First-principles data

* bare alpha-Al$_{2}$O$_{3}$ (0001), surface Al atom (bonded to 3 O, and to N of the adsorbate; 0.4 Å above the adsorbate-free surface's top heavy atom; one of 3 alike) beside intact adsorbed Al(NMe2)3, coverage 0.73 per nm²: HSE06 ΔSCF on r2SCAN+rVV10 geometries (remark: its lab check passed, but had no case like this; partly dissociated, with a bond stretched by over 18%) E$_{B}$(Al 2p3/2) − E$_{B}$(substrate Al 2p3/2) -0.28 eV